First-principles data

tetragonal Cu$_5$SnAs (P4/mmm, No. 123) was studied in r²SCAN, where its Cu 3d electron count per atom (filled states) equals 9.7, its DOS-weighted average of E − E$_F$ over occupied Cu 3d states equals -3.33 eV, its Sn 5s electron count per atom (filled states) equals 1.5, its DOS-weighted average of E − E$_F$ over occupied Sn 5s states equals -8.27 eV, its Sn 5p electron count per atom (filled states) equals 3.5 and its DOS-weighted average of E − E$_F$ over occupied Sn 5p states equals -3.91 eV.